With r2SCAN+rVV10, we obtain for an O atom (bonded to N, and to Ru of the surface) of intact adsorbed Co(CO)3(NO) on bare RuAl(110) surface (adsorbed at a surface density of 1.00 × 10¹⁴ per cm²) (remark: at best metastable, as a reacted form is lower) a bond length d(O-N) of 1.29 Å, a distance from adsorbate O to the bonded surface Ru atom of 2.13 Å and a z coordinate relative to the highest non-hydrogen atom of the slab without adsorbate of 2.1 Å. Calculations on an O atom (bonded to N, and to Mo of the surface) of intact adsorbed N2O on Mo(110) with one threefold-site O atom per two top-layer Mo atoms (2×1 periodicity) (adsorbed at a surface density of 0.89 × 10¹⁴ per cm²) with r2SCAN+rVV10 (remark: at best metastable, as a reacted form is lower) yield a bond length d(O-N) of 1.31 Å, a distance from adsorbate O to the bonded surface Mo atom of 2.15 Å and a z coordinate relative to the highest non-hydrogen atom of the slab without adsorbate of 1.1 Å.